DFT results

| crystal | space group | case | theory | remark | result |
|---|---|---|---|---|---|
| alpha-quartz SiO2 | P3221 | C on O's site next to Ge on Si's site, charge 0, spin 1, about C1 symmetry, nucleus: Ge with 3 O at 1.73 to 1.74 Å and 1 C at 1.85 Å, part of the defect, 1.85 Å from the atom with the most spin | r²SCAN on HSE06 geometries | - | CQ(⁷³Ge) 38.9 MHz; atomic spin population (Voronoi partitioning) 0.028 electrons |
| (0001) facet of LaF₃ | - | reaction La* + 3 F* + 2 HCOOH(g) → La vacancy + LaF(HCOO)2(g) + 2 HF(g) at a top La atom (originally bonded to 9 F), 1.33 nm² cell | r²SCAN+rVV10 | this method missed its lab check on which materials etch | overall reaction energy per removed atom 6.05 eV |
| amorphous InGaZnO4 (cooled at 3 K/ps) | - | O atom (bonded to 1 In, 1 Ga and 1 Zn; 3.94 Å from the defect) at interstitial H (charge -1; as a hydroxyl; nearest metals Zn at 2.3 Å, Ga at 2.3 Å, In at 2.5 Å, Ga at 2.8 Å and In at 2.8 Å) | LAK on r²SCAN geometries | such values missed their lab check; a learned potential made the glass; it may ionize in a larger cell; metals trap two of the electrons, and in HSE06 such forms are almost never as stable as charge +1 | nuclear quadrupole coupling constant C_Q of ¹⁷O -3.98 MHz |
| elementary step MoO₂(NH)Cl* → MoO₂Cl* + NH* on the Mo/N termination of β-Mo₂N(001) | - | - | optB88-vdW//rev-vdW-DF2 | this method puts whole depositions too far uphill; the program warned about an electronic state | reaction energy with each species adsorbed separately 0.08 eV |